| crystal | symmetry | case | functional | remark | result |
|---|---|---|---|---|---|
| CoSi2 | Fm-3m | free-standing 1.13 nm thick (110) film, 6 atomic layers, with 5 Cl atoms/nm² adsorbed in an ordered layer on the top face, 300 K, current along [1-10], by projection on atomic spheres | r2SCAN | - | fraction of the ballistic conductance carried by the adsorbed Cl atoms 1.2 %; fraction of the ballistic conductance carried by layer 1 from the top (Co/Si) 15.0 %; fraction of the ballistic conductance carried by layer 2 from the top (Co/Si) 15.6 %; fraction of the ballistic conductance carried by layer 3 from the top (Co/Si) 13.7 %; fraction of the ballistic conductance carried by layer 4 from the top (Co/Si) 15.6 %; fraction of the ballistic conductance carried by layer 5 from the top (Co/Si) 14.6 % |
| SiFCH₃* fragmentation step giving CH₃* + SiF* on a Ti₅Si₃(0001) slab with an Si/Ti mixed termination | - | - | rev-vdW-DF2 | this method missed its lab check; the program warned about an electronic state | Ea from the adsorbed reactant 1.45 eV |
| amorphous InGaZnO4 (cooled at 3 K/ps) | - | In atom (neighbours O at 2.11, 2.13, 2.17, 2.20, 2.28 and 2.44 Å; nearest metal Zn at 3.05 Å; 2.27 Å from the defect) at an O vacancy (charge +2; the missing O was bonded to 2 In and 2 Zn; nearest metals Zn at 2.1 Å, In at 2.2 Å, In at 2.3 Å, Zn at 2.5 Å and Ga at 2.7 Å) | r2SCAN ΔSCF | not checked against measurements; a learned potential made the glass; includes a lasting rearrangement of the glass; without the cell's charged background, about 0.2 eV higher per unit of positive charge | ΔEB(In 3d) with respect to the pristine-film In average 0.04 eV |
| Ga on Ti's site in amorphous Ti42Si8N50 | - | mean over sites | RPBE on r2SCAN geometries | not checked against measurements; a learned potential made the glass; only 2 sites gave a value; sites were chosen for an easy hop of the host's atom | solute–vacancy binding energy for an adjacent Ti vacancy (positive = attraction) 0.12 eV |
| amorphous In-Ga-O with In:Ga = 1:2 | - | hydroxyl's O at an O vacancy holding two H (charge +2) | HSE06 ΔSCF on r2SCAN geometries | a learned potential made the glass; some sites aren't minima in HSE06; some sites include a lasting rearrangement of the glass | 1σ spread of the O 1s core-level binding-energy shift over 8 sites 0.43 eV |
| P-4m2 phase of GaAlAs₂ in which cadmium substitutes for 12.5% of the aluminum atoms (1.4×10²¹ dopants per cm³) | - | ordered alloy, periodic array of neutral dopants, at the undoped r2SCAN lattice, no spin-orbit coupling | LAK on r2SCAN geometries | the same calculation in HSE06 missed its lab check | c-axis optical mass m*_opt (undoped host, rigid bands, same hole concentration) 0.527 m_0; m*_opt ⊥ c (rigid-band model of the undoped host at the same hole density) 0.525 m_0 |
| θ-aluminum oxide | C2/m | Hᵢ–Hf_Al, charge +1, spin 1/2, on the Al site with 6 O at a mean 1.93 Å, about Cs symmetry, nucleus: Al with 6 O at 1.82 to 2.02 Å, 4.09 Å from the atom with the most spin, mean of 2 alike | r2SCAN on HSE06 geometries | this charge is never the stable one; the isotropic part lacks core polarization | a_iso(²⁷Al) 45.2 MHz; ²⁷Al anisotropic hyperfine constant b (A∥ = a + 2b) 1.90 MHz |
| aqueous cleavage of the Sn-O bond of Sn(OH)3-OGa(OH)2(H2O) (a cluster model of an oxide of In, Ga, Zn or Sn, such as IGZO or ITO) by H2O2 (keeping its O-O bond) | - | 3 further explicit waters, etchant at 1 mol/L, a path on which the metal first binds the new group | ωB97M-V/SMD//B3LYP-D4 | this method missed its lab check; includes the metal's uptake of water; the metal may hold too few waters; forms with a further bridge, which can be much lower, were left out | Gibbs free energy of the first transition state (Sn-O bond formation) relative to the separated reactants at 25 °C -39.1 kJ/mol; free energy of intermediate 1 (bond not yet cleaved, new ligand other than water bound to the metal) at 25 °C with respect to the separated reactants -64.1 kJ/mol; relative free energy of the second transition structure (H transfer) at 25 °C, with the sum of the isolated reactants set to zero -54.7 kJ/mol |
| the reaction RhCl3* → RhCl2* + Cl* on Al/Rh-terminated RhAl(110) precovered with 3.0 CH3CH(CH2)CH3 per nm² | - | 1.01 nm² cell | optB88-vdW//rev-vdW-DF2 | the same calculation in rev-vdW-DF2 missed its lab check on clean surfaces' barriers; the layer rearranges into a higher form than its reference, and a lower one may exist | energy of the activated complex relative to the reactant in the gas phase -4.50 eV; ΔETS relative to the clean surface (gas-phase reference for both) 0.05 eV |
| cubic calcium fluoride | Fm-3m | O_F, net spin 1 μB at charge 0 and 0 μB at charge -1 | HISS | - | configuration-coordinate difference ΔQ between the q = 0 and q = -1 equilibrium geometries 3.01 amu^½ Å; maximum atomic displacement between charge states 0 and -1 0.21 Å |
| S-site-doped 2H-WS₂ (P63/mmc) with an atomic ratio Sb/(S + Sb) of 2.08% (7.7×10²⁰ cm⁻³) | - | bulk layered crystal, periodic array of neutral dopants, at the undoped r2SCAN+rVV10 lattice, no spin-orbit coupling | r2SCAN on r2SCAN+rVV10 geometries | not checked against measurements | change in energy on doping of the lowest level arising from the conduction band edge splitting -0.006 eV; spectral weight of the lowest level of the split conduction band edge 87 %; shift of the second-lowest split CBM level upon doping 0.112 eV; spectral weight of the first excited sublevel of the split conduction band minimum (CBM) 10 % |
| glassy As₂Se₃ | - | one triplet O2 molecule, at one cell's lowest site, centred 2.81 Å from the nearest atom of the undisturbed glass, closest contact O to Se 3.37 Å | r2SCAN+rVV10 | not checked against measurements; a learned potential made the glass; the search can miss sites where the gas takes an electron or reacts | ΔE_sol (free gas → dissolved state, negative if exothermic) -0.21 eV; ΔZPE of dissolution 0.01 eV |
| HCOOH* dissociating to HCO* + OH* on Ir(111) carrying 1.2 preadsorbed (EtCp) per square nanometre | - | 1.61 nm² cell | harmonic transition-state theory on rev-vdW-DF2 | this method missed its lab check on clean surfaces' barriers; any barrier to entering the layer is left out | decadic logarithm of the reactive sticking coefficient at 300 °C in the absence of blocking by the layer -1.8 |
| amorphous Si₂N₂O surface with NH₂, OH and NH densities of 1.7, 3.4 and 3.4 nm⁻², respectively | - | surface Si atom (bonded to O and 3 N, and to O of the adsorbate; 2.0 Å below the adsorbate-free surface's top heavy atom) beside intact adsorbed butanal, coverage 0.85 per nm² | HSE06 ΔSCF on r2SCAN+rVV10 geometries | its lab check passed, but had no case like this; one small patch, and a learned potential made the glass; the surface is metastable, as it has a lower form | Si 2p3/2 binding energy (referenced to the vacuum level of the adsorbate-free surface, calibrated to one measured line) 107.36 eV; ΔBE(Si 2p3/2) vs. the substrate peak 0.66 eV |
| cubic zirconium monocarbide | Fm-3m | Si_Zr, rich limits set by the pure elements or spontaneous vacancies, ignoring other compounds | optB86b-vdW on r2SCAN geometries | not checked against measurements | heat of solution of bulk silicon at the Zr-rich limit 4.79 eV; heat of solution of bulk silicon at the C-rich limit 3.60 eV |
| freestanding Hf₀.₅Zr₀.₅O₂ membrane with (112) faces and 8 cation layers, derived from the tetragonal P42/nmc polymorph | - | indexed on a 3.6 × 3.6 × 5.2 Å cell, Hf and Zr in alternate planes, with 3 × (O replaced by NH) on each face per 37 Å² cell | HSE06 on r2SCAN+rVV10 geometries | not checked against measurements; it may have no barrier to the lower form; only metastable | E_surf (mean of both faces, relative to the crystal and free NH3 and H2O at 0 K) 2.6 J/m²; excess energy over the bulk monoclinic (P21/c) polymorph and free NH₃ and H₂O molecules at 0 K 880.4 meV per cation |